Calculated properties

orthorhombic HfGe3O8 [Immm] by r²SCAN -> theoretical band gap Eg 1.94 eV
Ca2MnZnO6 [P4/mmm] by PET-OMat-S (machine-learned potential) -> C44 31.04 GPa
cubic KBiTi2O6 [Fm-3m], at 8 gigapascals by HSE06+D3(BJ)-ATM -> theoretical band gap Eg 3.02 eV; vs measured: K0.5Bi0.5TiO3 (alloy, P4mm) at ambient pressure: optical gap 3.01 eV (ceramic, direct, (αhν)^2 plot, UV-visible Tauc plot)
monoclinic La4AgAuCu2Se8 [P2], uniaxially strained by -1.5% along [010] by GGA-PBEsol -> lattice constant a 7.594 Å, b lattice parameter 6.338 Å, c-axis length 7.750 Å, density ρ 7.209 g/cc, average distance from each atom to its closest neighbor 2.592 Å, shortest Cu nearest-neighbour distance 2.395 Å
tetragonal TiO2 [P42/mnm], lattice fixed to that of GeO2 by GGA-PBEsol -> theoretical minimum direct band gap 1.862 eV; vs measured: unstrained TiO2 (rutile, P42/mnm): smallest direct gap 3.2 eV
tetragonal Cu2PbGeS4 [I-4], -2.4% isotropic strain within the (001) plane by PET-MAD-S 1.6 (machine-learned potential) -> wavenumber of the lowest-lying optical phonon at the Brillouin zone centre (negative if imaginary) 28.51 cm^-1
rhombohedral AgBiNCl [R3m] by rev-vdW-DF2 -> me* 0.35 m_0
tetragonal YBaCuRuO5 [P4mm], +1.6% isotropic strain within the (001) plane by GGA-PBEsol -> density of states within about 0.2 eV of the Fermi energy 0.436 states/eV per atom, near-EF spin polarization 0.48 %, ΔE vs. the undeformed cell 8.012 meV/atom, average in-plane normal stress (+ tensile, − compressive) 6.404 GPa